DFT results

Task: estimate the r2SCAN+D3(BJ) result for triclinic Nb2ZrHf2S10 (space group P1).
Answer: lattice parameter a 3.528 Å, lattice constant b 5.855 Å and cell parameter along the c axis 15.41 Å

Q: What does DFT-LDA give for trigonal Ti2Se2STe (space group P3m1)?
A: The DOS within ~0.4 eV of E_F is 0.622 states/eV per atom and the energy of mixing ΔE_mix (reference states: Ti2Se3Te and Ti2S3Te, both in space group P3m1) is 4.795 meV/atom.

Q: What does GGA-PBE give for rocksalt zirconium nitride (001) (space group Fm-3m) (6.9 Å film)?
A: The average nearest-neighbor distance ⟨d_NN⟩ is 2.234 Å, the height difference between the highest and lowest nuclei in the film is 4.761 Å and the separation of the closest pair of atoms is 2.163 Å.

Task: estimate the MACE-MPA-0 (machine-learned potential) result for inverse Heusler AlCoMn2 (110) (6.0 Å film).
Answer: surface energy per unit area 2.0 J/m²

Task: estimate the PBE+D3 result for cubic ordered InSb0.75P0.25 (space group P-43m).
Answer: volume per atom 33 Å³/atom

Task: estimate the MACE-MPA-0 (machine-learned potential) result for the point defect v_Se^{0} (site 1 of 5) in monoclinic ordered Mg0.8Cd0.2Se (space group Cm) (30-atom cell, from the pure elements).
Answer: formation energy 3.6 eV

Task: estimate the PBEsol+SOC result for In (space group I4/mmm).
Answer: DOS within ~0.4 eV of E_F 0.471 states/eV per atom

Q: What does r2SCAN meta-GGA give for trigonal ordered TaTe1.5S0.5 (space group P3m1)?
A: The DOS within ~0.4 eV of E_F is 0.545 states/eV per atom.

Task: estimate the SCAN result for hexagonal TiCsBr3 (space group P63/mmc).
Answer: maximum local spin moment 1.581 μB

Q: What does GGA-PBEsol give for hexagonal PdPtSi (10-10) (space group P-62m) (22.2 Å film)?
A: The workfunction is 5.0 eV.

Q: What does GGA-PBE give for monoclinic ordered KCl0.6Br0.4 (space group C2/m)?
A: The v_t (polycrystal) is 1.961 km/s and the Debye temperature from elastic constants is 200.2 K.

Q: What does MACE-MPA-0 (machine-learned potential) give for RbKCl2 (space group P4/mmm)?
A: The volume per atom is 35 Å³/atom.

Task: estimate the MACE-MPA-0+D3(BJ) (machine-learned potential) result for a nanosheet of orthorhombic ordered InTe0.5Se0.5 (space group Pmn21) (1 layer).
Answer: E_f -0.3 eV/atom

Q: What does DFT-LDA give for the point defect F_B (site 2 of 3) in tetragonal yttrium tetraboride (space group P4/mbm) (1 in 32)?
A: The energy of substitution is 1.4 eV.

Task: estimate the GGA-PBE result for GaAlN2 (space group Pmc21).
Answer: theoretical largest gap near E_F 2.848 eV and theoretical E_LUMO − E_HOMO 2.848 eV

Q: What does vdW-DF2 give for monoclinic Na3AsS2Se2 (space group P21)?
A: The hole effective mass m_h* harmonically averaged over directions is 1.013 m₀.